Calculated properties

Calculations on the solute W on the (111) surface of Rh [Fm-3m] (unreconstructed, with the B step (close-packed, with a triangular microfacet), on the vicinal (332) surface with terraces 12.3 Å wide, one W per 8.0 Å of step, with W in place of a top-layer Rh atom at the step's foot) with PBEsol yield a magnetic moment on the W atom of 0.0 Bohr magnetons. With r2SCAN+rVV10 on rescaled PBEsol geometries, we obtain for tungsten as a solute on the (111) face of Ir [Fm-3m, #225] (unreconstructed, with the B step (close-packed, with a triangular microfacet), on the vicinal (332) surface with terraces 12.5 Å wide, one W per 8.1 Å of step, with W attached to the step as an adatom) a magnetic moment on the W atom of 0.0 Bohr magnetons.